First-principles data

Task: estimate the r2SCAN with HSE06 band edges result for crystalline MoPt on amorphous HfSiO4 with 4.5 O/nm² between them (remark: a learned potential made the glass; doubtful).
Answer: p-type barrier height 3.674 eV

Q: What does r2SCAN+rVV10 give for gallium arsenide (110) (F-43m) on yttrium scandate (001) (Pnma)?
A: The work of interfacial separation is 1.45 J/m², the shortest interatomic distance across the interface is 1.93 Å and the interfacial dipole is 1.09 eV.

Q: What does r2SCAN+rVV10 give for ZrIr3(100) (Pm-3m) on zirconium trialuminide (001) (I4/mmm)?
A: The work of interfacial separation is 7.10 J/m², the shortest interatomic distance across the interface is 2.48 Å and the work function difference (ZrIr3 minus ZrAl3) is 0.89 eV.

Q: What does r2SCAN+rVV10 give for the 4H-type silicon carbide (11−20)–calcium(111) interface (remark: this method failed its lab check)?
A: The work of separation (WoS) is 2.43 J/m², the W_ad (capped at 2γ_metal) is 1.12 J/m² and the wetting angle is 0 deg.

Task: estimate the r2SCAN+rVV10 result for TiAlN2(001) (P4/mmm) [rock salt (100)] on lead fluoride (111) (Fm-3m) (remark: this method failed a lab check: work of separation).
Answer: work of interfacial separation 1.70 J/m²

Task: estimate the r2SCAN+rVV10 result for hafnium triselenide (001) (P2_1/m) on boron suboxide (01-12) (R-3m).
Answer: work of interfacial separation 1.23 J/m², shortest interatomic distance across the interface 2.09 Å and interfacial dipole -0.02 eV

Task: estimate the r2SCAN with HSE06 band edges result for the lanthanum monoselenide–silicon(001) interface (remark: this method failed its lab check).
Answer: n-type barrier height 0.66 eV and p-type barrier height 0.46 eV

Task: estimate the r2SCAN+rVV10 result for HoMg(100) (Pm-3m) on antimony selenide (100) (Pnma).
Answer: shortest interatomic distance across the interface 2.68 Å and interfacial dipole -1.55 eV

Task: estimate the r2SCAN with HSE06 band edges result for the Au5Sn–AlGaN2(10-10) interface (remark: this method failed its lab check).
Answer: n-type barrier height 1.84 eV and p-type barrier height 2.34 eV

Q: What does r2SCAN meta-GGA give for NiBi2 on CdSe(0001)?
A: The interface energy E_int is 0.47 J/m².

Task: estimate the r2SCAN meta-GGA result for MoNi4 on O-terminated diamond(001).
Answer: interface energy E_int -0.67 J/m²

Task: estimate the r2SCAN+rVV10 with HSE06 band edges result for lanthanum oxysulfide (0001) (P-3m1) on CuNbO3(110) (C2/m).
Answer: VBO (La2O2S relative to CuNbO3) -0.69 eV and CBO (La2O2S relative to CuNbO3) 1.15 eV

Q: What does r2SCAN+rVV10 with HSE06 band edges give for gallium oxide (100) (C2/m) on zinc ferrite (100) (Fd-3m)?
A: The VBO (Ga2O3 relative to ZnFe2O4) is 0.45 eV and the CBO (Ga2O3 relative to ZnFe2O4) is 1.73 eV.

Task: estimate the r2SCAN+rVV10 with HSE06 band edges result for Pnma LaLuO3(001) on P4/nmm LaOCl(001).
Answer: VBO (LaLuO3 relative to LaOCl) 0.96 eV and CBO (LaLuO3 relative to LaOCl) 1.91 eV

Task: estimate the r2SCAN meta-GGA result for zinc occupying Ge or Si lattice sites at the interface of Si0.5Ge0.5 on (001)-oriented silicon (1.69×10¹⁴ atoms/cm²) (remark: the alloy is an ordered stand-in).
Answer: relative energy (Si site in the 2nd atomic layer of Si0.5Ge0.5 vs. main interface site) 0.00 eV, substitutional impurity energy on the germanium site in the bulk region of Si0.5Ge0.5, referenced to the principal interface site 0.05 eV and substitutional impurity energy on the silicon site in the bulk region of Si0.5Ge0.5, referenced to the principal interface site -0.07 eV

Task: estimate the r2SCAN with HSE06 band edges result for amorphous alumina covered by crystalline HfZrC2, with 4.5 O/nm² at the interface (remark: a learned potential made the glass; doubtful).
Answer: p-type barrier height 4.465 eV

Q: What does r2SCAN+rVV10 with HSE06 band edges give for Pnma CuSbS2(001) on Fm-3m GeTe(111)?
A: The VBO (CuSbS2 relative to GeTe) is -0.88 eV and the CBO (CuSbS2 relative to GeTe) is 0.48 eV.

Task: estimate the r2SCAN+rVV10 result for the dimolybdenum carbide (110)–palladium(111) interface.
Answer: work of separation (WoS) 4.18 J/m², W_ad (capped at 2γ_metal) 3.78 J/m², wetting angle 0 deg and interfacial distance 1.79 Å

Task: estimate the HSE06 + SOC result for AlGaP (Al content 43.75%)/AlGaP (Al content 6.25%) grown on GaP(001).
Answer: CBO (Al0.0625Ga0.9375P relative to Al0.4375Ga0.5625P) 0.227 eV, VBO (Al0.4375Ga0.5625P relative to Al0.0625Ga0.9375P) -0.218 eV, calculated bandgap of Al0.4375Ga0.5625P 2.216 eV and calculated bandgap of Al0.0625Ga0.9375P 2.225 eV

Q: What does a dielectric-dependent hybrid + SOC give for lead metastannate/Ca0.5Pb0.5ZrO3 grown on YInO3(001)?
A: The VBO (PbSnO3 relative to Ca0.5Pb0.5ZrO3) is -0.503 eV, the calculated bandgap of PbSnO3 is 3.071 eV and the calculated bandgap of Ca0.5Pb0.5ZrO3 is 4.306 eV.

Q: What does r2SCAN with hybrid band edges give for gallium nitride with an amorphous Sr0.8B0.2O1.1 overlayer (remark: a learned potential made the glass; this method failed a lab check: barrier for electrons)?
A: The CBO (Sr0.8B0.2O1.1 relative to GaN) is 1.59 eV.

Task: estimate the r2SCAN+rVV10 with HSE06 band edges result for silicon(110) (Fd-3m) on zinc silicon arsenide (110) (I-42d) (remark: not checked against measurements).
Answer: VBO (Si relative to ZnSiAs2) 0.01 eV and CBO (Si relative to ZnSiAs2) -0.57 eV

Task: estimate the r2SCAN+rVV10 result for Ti(0001) on HfSiO4(100) (zircon structure).
Answer: interfacial distance 1.63 Å

Task: estimate the r2SCAN meta-GGA result for LaSn3 on H-terminated diamond(111).
Answer: interface energy E_int -0.45 J/m²